Simulation summary

[DD-PBE0 on HSE06 geometries] cubic yttria, zirconium incorporated on the yttrium sublattice adjacent to hydrogen in an interstitial position (Zr_Y–Hᵢ), net charge -1, electron spin 1/2, host Y site with 6 bonds to O averaging 2.28 Å, symmetry close to C1: total spin population on the H atoms = 0.00 electrons, total spin population on the O atoms = 0.36 electrons, total spin population on the Y atoms = 0.21 electrons, total spin population on the Zr atoms = 0.43 electrons